DFT results

## Li2Ta3N5 (C2/m)
DFT-HSE06 results
density of electronic states g(E) within roughly 0.4 eV on either side of the Fermi level: 0.118 states/eV per atom

## V2NbMoS8 (Imm2)
DFT-PBEsol results
density of electronic states g(E) within roughly 0.4 eV on either side of the Fermi level: 0.463 states/eV per atom
spin polarisation near the Fermi level: -18.49 %
max. atomic spin moment m$_{s}$: 1.071 Bohr magnetons

## Mn$_{2}$TaSi (Fm$\bar{3}$m, cubic), neutral Ta vacancy (V$_{\mathrm{Ta}}$), 32-atom cell
DFT-HSE06 results
density of electronic states g(E) within roughly 0.4 eV on either side of the Fermi level: 0.320 states/eV per atom
spin polarisation near the Fermi level: 27.10 %
total magnetic moment per cell: 20.55 Bohr magnetons
max. atomic spin moment m$_{s}$: 3.264 Bohr magnetons

## MoTi$_{5}$N$_{6}$ (I4/mmm, tetragonal)
DFT-r2SCAN results
density of electronic states g(E) within roughly 0.4 eV on either side of the Fermi level: 0.728 states/eV per atom
energy relative to the composition-weighted average of MoN and TiN in their Pm$\bar{3}$m forms: -16.56 meV atom⁻¹

## Cu$_{11}$CaSi (P$\bar{1}$, triclinic), neutral Cu vacancy (V$_{\mathrm{Cu}}$) (next to 8 Cu and 2 Si), 26-atom cell
DFT-HSE06 results
density of electronic states g(E) within roughly 0.4 eV on either side of the Fermi level: 0.247 states/eV per atom

## PdCuSn4 (Fmmm), Cd substituting for Cu, 1 in 4
HSE12 results
density of electronic states g(E) within roughly 0.4 eV on either side of the Fermi level: 0.328 states/eV per atom

## Mg4Ta3TiN8 (R-3m), neutral Mg vacancy (site 1 of 2), 32-atom cell
DFT-r2SCAN results
density of electronic states g(E) within roughly 0.4 eV on either side of the Fermi level: 0.237 states/eV per atom

## CoPdZrSi2 (F222)
MS-B86bl results
density of electronic states g(E) within roughly 0.4 eV on either side of the Fermi level: 0.589 states/eV per atom
energy relative to the composition-weighted average of Co$_{2}$ZrSi$_{2}$ and Pd$_{2}$ZrSi$_{2}$ in their I4/mmm forms: 62.51 meV atom⁻¹

## Zn$_{3}$RuCa$_{2}$ (R$\bar{3}$m, rhombohedral)
PBEsol+SOC results
density of electronic states g(E) within roughly 0.4 eV on either side of the Fermi level: 0.509 states/eV per atom

## ordered ZrTa$_{0.5}$Nb$_{0.5}$Te$_{4}$ (P$\bar{3}$m1, trigonal), neutral Te vacancy (V$_{\mathrm{Te}}$) (site 3 of 4), 36-atom cell
DFT-r2SCAN results
density of electronic states g(E) within roughly 0.4 eV on either side of the Fermi level: 0.541 states/eV per atom

## B2 GaCo (Pm$\bar{3}$m, cubic), Fe substitutional on Ga (Fe$_{\mathrm{Ga}}$), 1 in 16
DFT-r2SCAN results
density of electronic states g(E) within roughly 0.4 eV on either side of the Fermi level: 0.487 states/eV per atom
spin polarisation near the Fermi level: 17.36 %
total magnetic moment per cell: 11.64 Bohr magnetons
max. atomic spin moment m$_{s}$: 3.092 Bohr magnetons

## Co$_{3}$RuMn$_{4}$ (Pmmm, orthorhombic), Zn substitutional on Co (Zn$_{\mathrm{Co}}$) (site 1 of 2), 1 in 12
optPBE-vdW results
density of electronic states g(E) within roughly 0.4 eV on either side of the Fermi level: 0.933 states/eV per atom
spin polarisation near the Fermi level: 60.77 %
total magnetic moment per cell: 60.04 Bohr magnetons
max. atomic spin moment m$_{s}$: 2.897 Bohr magnetons

## CuYSi (P4/nmm, tetragonal), neutral Y vacancy (V$_{\mathrm{Y}}$), 24-atom cell
DFT-PBEsol results
density of electronic states g(E) within roughly 0.4 eV on either side of the Fermi level: 0.453 states/eV per atom

## Ir$_{4}$Si$_{5}$ (P2$_{1}$/m, monoclinic), Sn substitutional on Ir (Sn$_{\mathrm{Ir}}$) (next to 3 Ir and 7 Si), 1 in 16
DFT-PBEsol results
density of electronic states g(E) within roughly 0.4 eV on either side of the Fermi level: 0.195 states/eV per atom

## Al$_{8}$Cu$_{3}$Ag$_{2}$ (Cmmm, orthorhombic)
HSEsol results
density of electronic states g(E) within roughly 0.4 eV on either side of the Fermi level: 0.205 states/eV per atom

## cubic ferroferric oxide, P substitutional on O (P$_{\mathrm{O}}$), 3.12% P
DFT-r2SCAN results
density of electronic states g(E) within roughly 0.4 eV on either side of the Fermi level: 0.469 states/eV per atom
spin polarisation near the Fermi level: -97.98 %
total magnetic moment per cell: 107 Bohr magnetons
max. atomic spin moment m$_{s}$: 3.978 Bohr magnetons